Computed values

Ca3Pd3Ga2 (Cmcm); r2SCAN; ε2^inter(0.5 eV): 80; ε2^inter(0.75 eV): 61; ε2^inter(1 eV): 41; ε2^inter(1.25 eV): 28; ε2^inter(1.5 eV): 22; ε2^inter(2 eV): 12